First-principles data

1. Fe3RhSi4 (R3): DFT (LDA) magnetic moment 0.1 μB per atom
2. C₁₂H₁₂Br₂Cl₂CuN₂ (P1̄, #2), +3% (001) biaxial strain: rVV10 magnetic moment 0.0 μB per atom
3. Ni6 Pd3 Pt1 (Pm, #6), ordered Pm structure with 54% unlike-atom pairs: HISS magnetic moment 0.7 μB per atom
4. TiAu2 (I4/mmm), +0.75% biaxial strain in the (110) plane: DFT-r2SCAN magnetic moment 0.2 μB per atom